[PBEsol] Tl3BiSe4 [I4/mmm]: elastic tensor component C33 = 66.02 GPa, elastic tensor component C44 = 10.09 GPa, Hill-averaged Poisson ratio = 0.359, polycrystalline longitudinal elastic wave velocity v_l = 2.806 km s⁻¹, shear sound speed (polycrystalline) = 1.316 km s⁻¹, Debye temperature from elastic constants = 146.7 K